Calculated properties

(Sc, F) co-substituted perovskite SrZrO3 (1 Sc on Zr sites and 1 F on O sites per 8 formula units), most favorable arrangement found, P1 symmetry, no external stress by r2SCAN+rVV10 (remark: not checked against measurements) → largest displacement of O from its ideal site 0.50 Å, largest displacement of F from its ideal site 0.48 Å
Ruddlesden-Popper Sr4Ti3O10 with Sr-site Ba substitution (x = 2/2 per formula unit), minimum-energy configuration among those examined, no residual stress, sp. gr. Cm by r2SCAN+rVV10 (remark: not checked against measurements) → largest displacement of O from its ideal site 0.10 Å
(La, N) co-substituted perovskite BaZrO3 (1 La on Ba sites and 1 N on O sites per 8 formula units), most favorable arrangement found, C2 symmetry, no external stress by r2SCAN+rVV10 (remark: not checked against measurements) → largest displacement of O from its ideal site 0.40 Å, largest displacement of N from its ideal site 0.37 Å